Task: estimate the r2SCAN meta-GGA result for AgAl2AsSe2 (space group I-4m2).
Answer: mean atomic volume 24.1 Å³ per atom

Q: What does MACE-MPA-0+D3(BJ) (machine-learned potential) give for Al2InB2N5 (space group Imm2) (-3% uniaxial strain along [001])?
A: The mean atomic volume is 9.1 Å³ per atom.